1. diamond cubic silicon [Fd-3m], Nb in an interstitial position, charge 0, spin 1/2, about C3v symmetry, nucleus: Si with 4 Si at 2.31 to 2.40 Å and 1 Nb at 2.52 Å, 2.52 Å from the atom with the most spin: PBEsol on HSE06 geometries (remark: sensitive to the k-mesh) Voronoi atomic spin population ρ 0.024 electrons